According to DFT (PBEsol), LiGaH4 (I41/amd) has a D_calc of 2.23 g cm⁻³. According to r²SCAN+rVV10, 2H-BaNiO3 (P63/mmc) has a D_calc of 6.24 g cm⁻³ and a cohesion energy of 5.16 eV atom⁻¹.